Simulation summary

Calculations on SbNbO4 (C2/c) with WC (remark: doubtful: it includes the strain energy of another functional's geometry) yield an enthalpy of formation of -2.08 eV/atom.

Calculations on the zirconium(IV) sulfide(100) surface (P21/m) (19.2 Å thick film) with r2SCAN meta-GGA yield a CBM depth below vacuum of 4.82 eV.

Calculations on Mg3AlSc2Cd2 (Immm) with r2SCAN meta-GGA yield an electronic density of states near the Fermi level (within about 0.4 eV) of 0.443 states/eV per atom.

Calculations on the (100) surface of V5Pd7 (C2/m) (12.2 Å film) with r2SCAN meta-GGA yield a mean nearest-neighbour (NN) spacing of 2.595 angstrom, a slab thickness between the outermost nuclei of 10.90 angstrom and a minimum nearest-neighbour distance of 2.490 angstrom.